Simulation summary

We ran DFT-PBEsol on tetragonal HfCuNi (space group I4mm) and found that its N(E) within ~0.2 eV of EF is 0.395 states/eV per atom, its mean Fermi speed is 4.839 10⁵ m/s, its Voigt–Reuss–Hill shear modulus is 63.69 GPa, its isotropic Young's modulus in the Voigt–Reuss–Hill (VRH) scheme is 169.3 GPa, its elastic modulus C11 is 210.0 GPa and its elastic modulus C12 is 151.5 GPa. When ZnRhF6 (space group R-3) (+2.4% biaxial strain in the (0001) plane) is calculated with AM05, the total magnetic moment per atom is 0.1 μB/atom. We ran DFT (LDA) on monoclinic PtInF6 (space group C2/m) (remark: doubtful: the average over energy may be far from the value at the Fermi level itself, and can even change the other way) and found that its N(E) within ~0.2 eV of EF is 0.620 states/eV per atom. We ran DFT (r2SCAN) on BaAl2Zn2 (space group I4/mmm) and found that its bulk modulus B0 is 53 GPa.